Calculated properties

NaPb2Mn2V3O12 (space group I41/acd), temperature: 300 by r2SCAN+U -> share of the heat-carrying phonons' scattering that is by four-phonon collisions at 300 K by the Boltzmann equation in r2SCAN+U 19.8 %, free path beyond which half of the heat is carried at 300 K by the Boltzmann equation in r2SCAN+U 1.7 nm
rubidium cobalt manganese oxide (RbCoMn2O6) (space group P-31m), temperature: 300 by r2SCAN+U -> share of the heat-carrying phonons' scattering that is by four-phonon collisions at 300 K by the Boltzmann equation in r2SCAN+U 7.7 %, free path beyond which half of the heat is carried at 300 K by the Boltzmann equation in r2SCAN+U 36.4 nm